DFT results

Calculations on the (100) surface of CaPtCuGa₂ (space group I4̄m2, tetragonal) (6.2 Å thick) with DFT-r2SCAN yield a γ_surf of 1.1 J m⁻².